DFT results

ωB97M-V/SMD//B3LYP-D4 with no outer waters run on [Ni(NH3)6]³⁺ in aqueous solution, octahedral coordination, spin doublet finished: lowest Wiberg bond order from Ni to ammonia = 0.23, highest Wiberg bond order from Ni to ammonia = 0.39